We ran r²SCAN on rhombohedral Ga3O7P [R3m, no. 160] and found that its stiffness coefficient c11 is 251 GPa, its stiffness coefficient c12 is 114 GPa, its stiffness coefficient c13 is 136 GPa, its stiffness coefficient c33 is 304 GPa, its stiffness coefficient c44 is 66.1 GPa and its stiffness coefficient c14 is -10.3 GPa.

We ran r²SCAN+U on orthorhombic CoLa4LiO8 [Cmmm, no. 65] and found that its hull distance is 0.0 meV per atom and its ρ_calc is 6.82 g/cm³.